cubic copper (space group Fm-3m), P bound to a monovacancy, P next to 12 Cu by r2SCAN meta-GGA -> shortest P-Cu interatomic distance 2.53 Å, distance from P to the nearest ideal Cu lattice site (vacant) 0.00 Å